amorphous phase of In-Ga-Zn-O with 1:3:6 cation stoichiometry, O atom (neighbours Ga at 1.90 Å (which has 3 O), Ga at 1.91 Å (4 O), Zn at 2.03 Å (4 O), Zn at 2.36 Å (4 O); 2.59 Å from the defect) at an O vacancy (charge +1; the missing O was bonded to 2 Ga and 1 Zn; nearest metals Ga at 1.7 Å, Ga at 1.7 Å, Zn at 2.0 Å, Zn at 3.1 Å and Zn at 3.5 Å) by r2SCAN (remark: not checked against measurements; a learned potential made the glass; this form is never the stable one in HSE06) -> isotropic ¹⁷O hyperfine coupling -82.0 MHz, principal ¹⁷O hyperfine value (smallest in size) -74.0 MHz, principal ¹⁷O hyperfine value (middle in size) -74.0 MHz, principal ¹⁷O hyperfine value (largest in size) -98.0 MHz
gas-phase dissociative ionization e⁻ + AsCl2(NEt2) → AsCl(NEt2) + Cl⁺ + 2 e⁻ by ωB97M-V//ωB97X-D3(BJ) (remark: not checked against measurements) -> thermochemical threshold energy at 0 K 16.30 eV
gaseous TiCl3(NSi2H6), name: trichloro(disilylamido)titanium by ωB97M-V without VV10//ωB97X-D3(BJ) (remark: not checked against measurements) -> mean static electronic polarizability 20.5 Å³
clean W(110), S atom (in FS; bonded to F, and to 3 W of the surface) of reacted SF6 (split into FS (on W) and 5 × F (on W)), 0.88 nm⁻² coverage by PBEsol ΔSCF on r²SCAN+rVV10 geometries (remark: not checked against measurements; other products may be lower) -> core-level S 2p3/2 binding-energy shift (relative to S bonded to 6 F in gaseous SF6, after adding the adsorbate-free surface's work function) -11.83 eV
α-cristobalite SiO2(101) with 4.9 single silanols per nm², O atom (in Cl3H2HfO3Sn; bonded to H and Sn; accepting an H bond from O) of the adsorbed product of the step Sn-O-H* + HfCl4 → Sn-O-HfCl3* + HCl (earlier: SnCl4 binds at O-H and loses Cl as HCl, then H2O replaces the grafted group's Cl with OH, releasing HCl (three times)), coverage 0.61 per nm² by HSE06 ΔSCF on r²SCAN+rVV10 geometries (remark: not checked against measurements; the product may have lower forms) -> core-level O 1s binding-energy shift (relative to O bonded to 2 H in gaseous H2O) -1.21 eV
gas-phase dissociative electron attachment e⁻ + SiH3(NsBu2) → SiH2(NsBu2) + H⁻ by r²SCAN-D4//ωB97X-D3(BJ) (remark: not checked against measurements) -> thermochemical threshold energy at 0 K 2.88 eV
wurtzite GaN co-doped with Zn (4.17% of cation sites) and Zr (4.17% of cation sites), zero external stress, random alloy modelled by one Ga<sub>44</sub>Zn<sub>2</sub>Zr<sub>2</sub>N<sub>48</sub> SQS, no domain walls by HSE06 (remark: the same calculation in r2SCAN+rVV10 missed its lab check) -> piezoelectric constant d33 3.3 pm/V, piezoelectric constant d31 -1.6 pm/V, piezoelectric constant d15 -3.1 pm/V, piezoelectric constant d33,f of a clamped film (along c) 2.43 pm/V
interstitial H in amorphous In-Ga-Zn oxide (In:Ga:Zn = 2:1:2), mean over sites by HSE06 (relaxed in HSE06) + transition-state theory with r²SCAN prefactors (remark: a learned potential made the glass; not checked against measurements) -> log10 of the lowest-barrier hop's rate per second (charge +1, the proton moves to another O, at 100 °C) 4.1, log10 of the lowest-barrier hop's rate per second (charge +1, the proton moves to another O, at 250 °C) 6.7, log10 of the lowest-barrier hop's rate per second (charge +1, the proton moves to another O, at 400 °C) 8.0
bare Cu(100), surface Cu atom (bonded to 8 Cu, and to Si of the adsorbate; 0.1 Å above the adsorbate-free surface's top heavy atom; one of 2 alike) beside the adsorbed product of the step SiMe3(NMe2) → SiMe3* + NMe2*, coverage 0.99 per nm² by r²SCAN on r²SCAN+rVV10 geometries (remark: the product may have lower forms) -> Bader charge of Cu (ground state) 0.01 e, Bader charge of Cu (with the core hole, counting its charge) 0.50 e, range of the initial-state Cu 2p3/2 shifts over the like atoms (highest less lowest) 0.16 eV
amorphous In-Zn-O with In:Zn = 1:2, Zn atom (bonded to 4 O at 1.95 to 2.00 Å) (the lower in coupling of 2 such), quenched structure 1, no defects by HSE06 on r²SCAN geometries (remark: such values missed their lab check; a learned potential made the glass) -> quadrupole coupling C_Q of ⁶⁷Zn -13.9 MHz
S-site As in free-standing GaS single layer by dielectric-dependent range-separated hybrid r²SCAN (remark: such values missed their lab check) -> transition level above valence band (+1/0) 0.57 eV, transition level below conduction band (+1/0) 3.73 eV, transition level relative to the vacuum level (+1/0) -6.77 eV, transition level above valence band (0/-1) 1.87 eV, transition level below conduction band (0/-1) 2.42 eV, transition level relative to the vacuum level (0/-1) -5.46 eV
gaseous CrOBr3, name: tribromooxochromium by ωB97M-V//ωB97X-D3(BJ) (remark: a ground state's spin is unsure) -> change in the cation's energy on relaxing from the neutral's geometry -0.30 eV